TlMgO<sub>6</sub>I (space group P312, No. 149) by SevenNet-0 (machine-learned potential) -> elastic stiffness coefficient c<sub>44</sub> 36.09 GPa, polycrystalline Poisson's ratio ν (Hill average) 0.311, aggregate compressional wave velocity V<sub>P</sub> 4.814 km s⁻¹, S-wave velocity of the polycrystalline material 2.523 km s⁻¹, Debye temperature from elastic wave velocities 360.6 K